Calculated properties

Q: What does GGA-PBEsol give for SrHf3N4 in No. 194 (wavelength: 633, thickness: 10)?
A: The least plasma energy over polarisations is 4.31 eV, the ratio of the second-greatest to the greatest of the three principal plasma energies is 1, the width of the clear window above the lowest plasmon is 0.16 eV, the reflectance at 633 nm is 81 %, the plasmonic quality −ε1/ε2 at 633 nm is 2.53 and the lightness L* is 69.

Task: estimate the r²SCAN result for SrCa3O4 in No. 65.
Answer: energy of formation -3.14 eV per atom

Task: estimate the r²SCAN result for HfN in No. 194.
Answer: energy of formation -1.92 eV per atom
Experiment gives HfN (Fm-3m) a formation enthalpy of -371 kJ/mol.

Task: estimate the r²SCAN result for La2Bi2O7 in No. 227 (remark: the magnetic order is undecided).
Answer: net moment 0.04 μB per atom

Q: What does r2SCAN+rVV10 give for chalcopyrite CdSnAs2 in No. 122 (remark: without scattering by electrons)?
A: The lattice thermal conductivity along a at 300 K by the Boltzmann equation in r2SCAN is 7.97 W/(m K), the lattice thermal conductivity along b at 300 K by the Boltzmann equation in r2SCAN is 7.97 W/(m K), the lattice thermal conductivity along c at 300 K by the Boltzmann equation in r2SCAN is 7.96 W/(m K), the mean lattice thermal conductivity with one isotope of each element at 300 K by the Boltzmann equation in r2SCAN is 8.07 W/(m K) and the lattice thermal conductivity in its best direction at 300 K by the Boltzmann equation in r2SCAN is 7.97 W/(m K).
Experiment gives CdSnAs2 (I-42d) a thermal conductivity of 4 W/(m K) (chalcopyrite, 300 K).

Task: estimate the r2SCAN+rVV10 result for SrGa2As2 in No. 10.
Answer: density 5.20 g/cm³, energy above competing phases -23 meV/atom and cohesive energy 3.62 eV/atom
Experimentally, SrGa2As2 (P2/m) has a density of 5.175 g/cm³ (monoclinic, 200 K, X-ray density).

Task: estimate the r2SCAN+rVV10 result for SnB4S7 in No. 31.
Answer: density 3.34 g/cm³, energy above competing phases -16 meV/atom and cohesive energy 4.69 eV/atom

Q: What does r²SCAN give for rock-salt TiC?
A: The phonon-limited resistivity at 300 K along the best direction in r2SCAN, with any correction for spin-orbit coupling is 11.70 μΩ cm.

Q: What does r2SCAN+rVV10 give for AgZn2InS4 in No. 82?
A: The bulk modulus is 73 GPa.

Q: What does r²SCAN give for Ca5Si2Sb in No. 140?
A: The energy of formation is -0.81 eV per atom.

Q: What does r²SCAN give for Sc3NiSi3 in No. 12?
A: The share of the positive part of the expansion at 300 K that modes with a negative Grüneisen parameter cancel, by r2SCAN is 0.00 %, the mean linear thermal expansion at 300 K in the full quasi-harmonic approximation by r2SCAN is 10.1 10⁻⁶/K and the mismatch between 21 × 10⁻⁶/K and the mean linear thermal expansion at 300 K by r2SCAN is 11.3 10⁻⁶/K.

Q: What does DD-RSH-CAM with spin-orbit coupling give for MgZn2BeO4 in No. 121?
A: The calculated excess of the least direct gap over the band gap by DD-RSH-CAM is 0.00 eV.